First-principles data

Within HSE, a neutral native palladium interstitial in La-Y-Pd compound LaY2Pd9 [P4/mmm, #123] (calculated in a cell of 24 atoms) is found to have a N(E) within ~0.4 eV of E_F of 0.218 states/eV per atom.